Simulation summary

| formula | space group | theory | theoretical band gap [eV] |
|---|---|---|---|
| SnZnAg₂Cl₆ | R3 | hybrid DFT (HSE06) | 3.7 |